DFT results

an isolated pair of neutral Ti and Rh atoms, lowest electronic state found, spin-unrestricted / scalar-relativistic Hartree-Fock (remark: unlike r2SCAN's) / net number of unpaired electrons at 0.45 Å: 3
pair of neutral Y and Pt atoms in vacuum, lowest electronic state found, unrestricted calculation / scalar-relativistic r2SCAN / net number of unpaired electrons at 0.8 Å: 3 / net number of unpaired electrons at 0.9 Å: 1 / net number of unpaired electrons at 1 Å: 1 / net number of unpaired electrons at 1.1 Å: 1 / net number of unpaired electrons at 1.2 Å: 1 / net number of unpaired electrons at 1.3 Å: 1